1. RbCrS2 (R3m), +1% biaxial strain in the (10-10) plane: DFT-HSE06 magnetization M 0.8 μB per atom
2. V3W5 (Im-3m), -1.5% biaxial strain in the (110) plane: DFT-r2SCAN (remark: without LO-TO splitting) top zone-centre optical mode 318 1/cm